Simulation summary

## Th4AlSn (space group I422)
DFT-r2SCAN results
plasma energy ħω_p (r2SCAN): 3.97 eV
electrical resistivity of a square nanowire 8 nm wide at 300 K (r2SCAN): 37.2 μΩ·cm
phonon-limited resistivity at 77 K from the Ziman formula (r2SCAN): 8.32 μΩ·cm
phonon-limited TCR at 300 K: 0.34 % per K
electron transport lifetime τ_tr at 300 K (Drude model, r2SCAN): 7.9 fs
ρ_max/ρ_min over crystal directions in r2SCAN: 1.86